Calculated properties

At the PBE0-D3(BJ) on r²SCAN+rVV10 geometries level, the reaction Si-O + HBr → Si-Br + H-O of one molecule with one Si-O bond in amorphous La2Si2O7 (at one 1.68 Å bond picked for a low transition state, with the attacked Si bonded to 4 O, and the leaving O to 2 Si and 1 La at angles of 115° and 122° to the bond) (remark: a learned potential made the glass) shows a calculated gap of the cell at Γ (before the molecule comes) of 6.59 eV.

At the PBE0-D3(BJ) on r²SCAN+rVV10 geometries level, the reaction Si-O + NH3 → Si-NH2 + H-O of one molecule with one Si-O bond in a-HfSiO₄ (one typical bond, r = 1.62 Å, θ(Si–O–Si) = 133°, nearest neighbors of attacked Si: 4 O, of leaving O: 2 Si) (remark: a learned potential made the glass) shows a calculated gap of the cell at Γ (before the molecule comes) of 6.57 eV and a calculated gap of the cell at Γ (with the molecule beside it, before it reacts) of 6.48 eV.